When a near-interfacial O_i defect in a heterostructure of a-Al2O3 on bixbyite In2O3(001) (0.0 Å into the amorphous Al2O3 from interface 2, bonded to 2 Al + 1 O at charge +2, bonded to 4 In at charge -2) is calculated with TASK (remark: one site in one model; a metastable level in HSE06; the glass itself may hold the carrier; the same calculation in HSE06 missed its lab check), the +1/0 thermodynamic transition level with respect to the VBM of bixbyite In2O3 is 0.71 eV.